Calculated properties

Y8BTe4Se3 (space group R-3m) by HSE → average DOS within approximately ±0.4 eV of the Fermi level 0.293 states/eV per atom
Sr2RhNi3Sb4 (space group P-4m2), neutral Ni vacancy (4-fold site), 30-atom cell by BEEF-vdW → average DOS within approximately ±0.4 eV of the Fermi level 0.611 states/eV per atom